DFT results

compound & system & method & remark & isotropic ⁶⁹Ga hyperfine coupling a [MHz] & axial ⁶⁹Ga hyperfine coupling b (A∥ = a + 2b) [MHz] \\
\hline
GaN & Ga-on-N antisite (Ga_N), charge -1, spin 1/2, about Cs symmetry, nucleus: Ga with 3 N at 1.94 to 1.99 Å and 1 Ga at 2.22 Å, 2.22 Å from the atom with the most spin, mean of 2 alike & HSE06 & the isotropic part lacks core polarization & 218 & 23.3 \\